Computed values

At the ωB97M-V/C-PCM//B3LYP-D4 level, acid hydrolysis of the B-O bond in BF2-OSi(OH)3 (a borosilicate glass cluster model) with H3O⁺ in aqueous solution (3 further explicit waters, etchant at 1 mol/L, associative path) (remark: this method missed its lab check; the change with temperature is unreliable; rough, as its top isn't a saddle; a lower path may exist; probably too high, as the hydronium must stay beside the bond) shows a log10 of the reaction rate per bond in 1/s from the Eyring equation at 80 °C with 1 M etchant of 2.4 and a log10 of the reaction rate per bond in 1/s from the Eyring equation at 160 °C with 1 M etchant of 2.6.